Calculated properties

| Crystal | Case | Functional | Remark | Core-level Co 2p3/2 binding energy (from the Fermi level, calibrated to one measured line) [eV] |
|---|---|---|---|---|
| pristine Co(0001) | surface Co atom (bonded to 9 Co, and to Cl of the adsorbate; 0.1 Å above the adsorbate-free surface's top heavy atom; one of 3 alike) beside the adsorbed product of the step MoO2Cl2 → MoO2Cl* + Cl*, adsorbed at an areal density of 1.19/nm² | RPBE ΔSCF on r2SCAN+rVV10 geometries | its lab check passed, but had no case like this; its calibration, in a metal, may not carry over; the product may have lower forms; about the mean of a spin-split line | 778.08 |